Calculated properties

Calculations on the reaction O(surface) + F2(g) → 2 F(surface) + 1/2 O2(g) on F-modified α-Al₂O₃(0001) with 15.3 nm⁻² bridge-bonded F, after 2:1 F-for-O substitution of 1.5 O nm⁻² (1.37 nm² surface cell) with RPBE//r2SCAN+rVV10 (remark: not checked against measurements; a rebuilt layer, which a real surface needn't reach) yield a mean reaction energy (from zero up to this coverage) of -3.25 eV.

Calculations on gaseous Al(acac)2⁻ (singlet, anion of: bis(acetylacetonato)aluminium) with B2GP-PLYP-D3(BJ)//ωB97X-D3(BJ) (remark: a ground state's spin is unsure) yield an electronic energy of the triplet relative to the singlet of 0.02 eV.

With ωB97M-V//ωB97X-D3(BJ), we obtain for the gas-phase ion-pair formation e⁻ + SiCl2(OEt) → SiCl(OEt)⁺ + Cl⁻ + e⁻ (remark: not checked against measurements) a thermochemical threshold energy at 0 K of 8.00 eV.

Calculations on Na in an interstitial position (Naᵢ) in α-quartz SiO₂ (N↑ − N↓ equivalent to 0 μB at q = +1 and 1 μB at q = 0) with r2SCAN + one-dimensional multiphonon theory with HSE06 coupling (remark: one charge is never the lowest (negative U); one vibration describes it poorly; from an extrapolated curve; other routes probably dominate; such values missed their lab check badly, and real capture can be far faster) yield a direct multiphonon capture cross-section at 300 K (electron capture at charge +1) of 3.1e-24 cm².

With r²SCAN, we obtain for wurtzite Al₀.₆₇Sc₀.₃₃N doped with Ca on 6.25% of cation sites and charge-compensated by vacancies on 2.08% of the N sites (zero stress, single Al₂₉Sc₁₆Ca₃N₄₇ SQS, monodomain state) (remark: the same calculation in r2SCAN+rVV10 missed its lab check) a piezoelectric constant d33 of 21.8 pm/V, a piezoelectric constant d31 of -8.0 pm/V, a piezoelectric constant d15 of -3.3 pm/V and a piezoelectric constant d33,f of a clamped film (along c) of 12.19 pm/V.

Calculations on an extra aluminum atom in a borosilicate glass with four B to 15 Si atoms (charge state +2, E_F at midgap, averaged over the lowest-energy site of each cell) with DD-PBE0 on r2SCAN geometries (remark: not checked against measurements; the glass is a bond-switching model) yield a solution energy (against a free Al atom) of -1.40 eV.

Calculations on the reaction SF₅Cl(g) + e⁻ → SF₅⁺(g) + Cl(g) + 2e⁻ with PBE0-D3(BJ)//ωB97X-D3(BJ) (remark: not checked against measurements) yield a thermochemical threshold energy at 0 K of 12.12 eV.

With harmonic transition-state theory on optB88-vdW//rev-vdW-DF2, we obtain for the splitting of CH₃NH* into CH₃* and NH* on the tetragonal WSi₂(112) surface with silicon as the outermost layer (remark: the same calculation in rev-vdW-DF2 missed its lab check on barriers; the surface itself rearranges) a log10 of the forward rate constant in s⁻¹ (200 °C) of -11.7, a log10 of the forward rate constant in s⁻¹ (300 °C) of -7.5, a log10 of the forward rate constant in s⁻¹ (400 °C) of -4.5 and a log10 of the backward rate constant in s⁻¹ (300 °C, per site at unit coverages) of -14.2.